DFT results

When neutral antisite Cu on the S sublattice (CuS) in cubic Cu3BaS3 (#223) (28-atom supercell, referenced to the pure elements) is calculated with DFT (r2SCAN), the energy of formation is 3.03 eV.